First-principles data

Task: estimate the r2SCAN result for the complex formed by two interstitial hydrogen atoms in Mo in Im-3m (supercell of 108 sites, d(H–H) = 1.62 Å, 3 host neighbors in common, CN(H–Mo) = 4 each).
Answer: change in the relaxation volume on pairing 0.0 Å³, largest displacement of a host atom 0.18 Å, Bader charge of H -0.48 e and shortest H-Mo distance 1.76 Å

Task: estimate the r2SCAN result for the Si-F complex (substitutional Si and off-center substitutional F on two Ru sites) in Ru (ruthenium) in P63/mmc (supercell of 96 sites, pair distance 2.91 Å, ideal sites 2.71 Å apart, 1 shared host neighbour, F with 3 neighbouring Ru).
Answer: change in the relaxation volume on pairing 0.2 Å³, largest displacement of a host atom 0.06 Å, Bader charge of Si 0.32 e, shortest Si-Ru distance 2.57 Å, displacement of Si off the lattice site 0.11 Å and Bader charge of F -0.68 e